Task: estimate the HSE12 result for a sheet of LiCN4H2O (P-1) (2 layers).
Answer: electron affinity 0.71 eV

Task: estimate the HSE result for the (010) face of monoclinic LuHOSe (P2_1/m, monoclinic) (7.8 Å thick film).
Answer: electron affinity 1.96 eV

Task: estimate the HSE result for the (001) face of monoclinic BaAs3 (P2_1/c, monoclinic) (8.5 Å thick film).
Answer: electron affinity 3.27 eV

Q: What does r²SCAN give for the (010) face of antipolar orthorhombic ZrO2 (10.0 Å thick film)?
A: The electron affinity is 3.33 eV.
In experiments on ZrO2 (phase not stated), the electron affinity is 2.4 eV.

Task: estimate the r²SCAN result for the (010) surface of Ge2Si2C (Cm) (7.2 Å film).
Answer: electron affinity 4.76 eV

Task: estimate the LDA+U result for the (10-10) face of hexagonal SrNiO3 (P6_3mc, hexagonal) (18.5 Å thick film).
Answer: electron affinity 2.87 eV

Task: estimate the GGA-PBEsol result for the (100) face of orthorhombic In5PAs2Sb2 (Imm2, orthorhombic) (6.6 Å thick film).
Answer: electron affinity 4.55 eV

Q: What does r²SCAN give for the (110) face of orthorhombic Cu2SnS2Se (Cmc2_1, orthorhombic) (17.3 Å thick film)?
A: The electron affinity is 4.90 eV.